DFT results

compound & symmetry & case & method & result \\
\hline
FeGa2Si & P6_3/mmc & ε_biax = -2.4% in the (0001) plane & r2SCAN meta-GGA & frequency of the lowest Γ-point optical mode (negative values denote imaginary frequencies) 109.5 cm-1 \\
Sr2Ca2Mg2Sb3As & Cm & - & SOGGA & electron effective mass m* 0.26 m_e \\
ordered In0.75Al0.25Sb0.25As0.75 & Pmm2 & - & DFT (PBEsol) & calculated energy gap 0.0 eV \\
AuTe2S & Cm & - & r2SCAN meta-GGA & electronic density of states near the Fermi level (within about 0.2 eV) 0.308 states/eV per atom; mean magnitude of the group velocity on the Fermi surface 6.466 10⁵ m/s; polarization-averaged intraband plasma energy 3.817 eV; ρ0λ averaged over transport directions 25.15 10⁻¹⁶ Ω m² \\